DFT results

- orthorhombic Li1 Nd1 O6 Ti2 in Pmc2_1: DFT-r2SCAN (remark: 4f moments left out) potential vs. Li metal for removing the least tightly bound Li atom 5.15 V, effective volume of the most weakly bound Li atom -1.4 Å3, binding energy of the most easily removed Li atom 5.15 eV, change in net cell magnetisation due to a single neutral Li vacancy 1 Bohr magnetons